Simulation summary

| crystal | space group | functional | result |
|---|---|---|---|
| hexagonal Na2Ta3O6 | P-62m | r2SCAN+rVV10, for the best-conducting or the mean polarisation | photon energy at which transitions between bands give an ε2 of 1 for the best-conducting or the mean polarisation 0.69 eV; energy of the lowest plasmon for the best-conducting or the mean polarisation 1.11 eV |
| tetragonal BaHg3Te | P4/nmm | r2SCAN, for the best-conducting or the mean polarisation | photon energy at which transitions between bands give an ε2 of 1 for the best-conducting or the mean polarisation 0.94 eV |
| Hg4TaCl6 | Cmcm | r2SCAN+rVV10, for the best-conducting or the mean polarisation | photon energy at which transitions between bands give an ε2 of 1 for the best-conducting or the mean polarisation 3.09 eV; energy of the lowest plasmon for the best-conducting or the mean polarisation 2.85 eV |